DFT results

- NiPdPtFe (R3m), under biaxial strain of -2% in the (10-10) plane: EAM (force field) volume 13 Å³/atom
- Hf2P (P-62m), under biaxial strain of +1.5% in the (0001) plane: r²SCAN volume 18 Å³/atom
- ReTe2 (Pa-3), +0.8% biaxial strain in the (110) plane: CHGNet 0.3.0 (machine-learned potential) volume 24 Å³/atom
- Ru2LaKS6 (P4/mmm): GGA-PBE volume 21 Å³/atom
- SnGeO2 (P4/nmm): rev-vdW-DF2 volume 16 Å³/atom
- ordered W0.75Mo0.25S2 (P-6m2): GFN1-xTB (tight binding) volume 17 Å³/atom
- Ga2CdGeN4 (I-4): GGA-PBEsol volume 12 Å³/atom
- Cs4Fe3HgF12 (R-3m): PBE+U volume 20 Å³/atom